Simulation summary

HSE06 run on interstitial oxygen near the 4H-SiC(11-20)/SiO2 interface, 1.1 Å into the 4H-SiC from interface 2, bonded to 2 Si at charge 0, bonded to 2 Si at charge -2 (remark: one site in one model; its rebonding leaves an atom further out short of a bond; not converged with the cell's size; its depth differs with its charge; this method missed its lab check) finished: fixed-geometry -1 → -2 level above the valence-band edge of 4H-SiC = 2.77 eV, reorganization energy in the final charge state, q = -1 → -2 = 0.52 eV, mass-weighted structural difference between the equilibrium geometries in charge states -1 and -2 = 1.6 amu^½ Å